Simulation summary

Q: What does MEAM (force field) give for hcp palladium (P6_3/mmc) (remark: without LO-TO splitting)?
A: The top zone-centre optical mode is 191 1/cm.